Simulation summary

uncovered (110) face of tungsten, band of the up-and-down vibration of H bonded to three W (mixed with the in-plane vibration of H bonded to three W; one mode per cell) at the reacting site before the step Cl* + H* → HCl (earlier: HCl dissociates at a bond to H), in-plane cell area of 1.1 nm²
functional: r2SCAN+rVV10
remark: not checked against measurements
IR intensity per cell with the field normal to the surface: 0.0 km/mol

monoclinic HfO2 (P21/c), Hg on Hf's site, net spin 1 μB at charge -3 and 0 μB at charge -4, in a metastable form at charge -4
functional: r²SCAN
remark: one charge is never the lowest (negative U); one vibration describes it poorly; the host also self-traps holes; from an extrapolated curve; such barriers missed their lab check, and real ones can be far lower
nonradiative hole capture barrier in the Marcus approximation, charge state -4 before capture: 0.91 eV

amorphous In-Ga-Zn-O (In:Ga:Zn = 1:3:6), Ga atom (bonded to 4 O; 3.81 Å from the defect) at an O vacancy (charge 0; the missing O was bonded to 1 Ga and 3 Zn; nearest metals Zn at 1.5 Å, Ga at 1.5 Å, Zn at 2.0 Å, Zn at 2.3 Å and Zn at 3.4 Å)
functional: LAK on r2SCAN geometries
remark: such values missed their lab check; a learned potential made the glass
⁷¹Ga QCC (C_Q): 16.3 MHz

C (Fd-3m), He interstitial at the (111) intrinsic stacking fault, net charge 0, measured from its minimum-energy position in the bulk
functional: PBEsol on rescaled r2SCAN geometries (VASP)
remark: not checked against measurements
segregation energy at a site with 6 carbon neighbours, 1.0 Å from the fault centre: -1.398 eV

TaN(10-11) surface reaction Ta(NH)F2* → TaNF2* + H* (ε phase, N-terminated slab)
functional: r2SCAN+rVV10//rev-vdW-DF2
remark: the same calculation in rev-vdW-DF2 missed its lab check
reaction barrier measured from the adsorbed reactant: 0.99 eV

MoO2Cl2* → MoO2Cl* + Cl* on Mo(321) already carrying 10.8 × 10¹⁴ O adatoms/cm², in-plane cell area 1.11 nm²
functional: harmonic transition-state theory on RPBE//rev-vdW-DF2
remark: the layer rearranges into a higher form than its reference, and a lower one may exist; may be too fast, as any rise to the separated fragments isn't counted; further bonds break past the saddle
common logarithm of the reaction probability per surface collision from the gas phase at 300 °C, layer blocking not included: -4.2

ZnO (P63mc) with Hf on 1.39% of the Zn sites (5.9×10²⁰ cm⁻³), periodic array of neutral dopants, at the undoped r2SCAN lattice, no spin-orbit coupling
functional: TASK on r2SCAN geometries
remark: not checked against measurements
doping-induced shift of the lowest sublevel of the split valence band edge: -0.304 eV
spectral weight of the lowest sublevel of the split valence band edge: 17 %
energy shift upon doping of the second-lowest component of the split valence band maximum: 0.061 eV
spectral weight of the second-lowest sublevel of the split valence band edge: 75 %

amorphous oxide of In and Zn in the atomic ratio 2:1, In atom (bonded to 4 O; to 5 O without the defect; 2.15 Å from the defect) at an O vacancy (charge 0; the missing O was bonded to 3 In and 1 Zn; nearest metals In at 1.7 Å, Zn at 1.8 Å, In at 2.2 Å, In at 3.0 Å and In at 3.3 Å)
functional: HSE06 on r2SCAN geometries
remark: such values missed their lab check, which had only other elements; a learned potential made the glass; it may ionize in a larger cell
quadrupole coupling constant C_Q of ¹¹⁵In: 228 MHz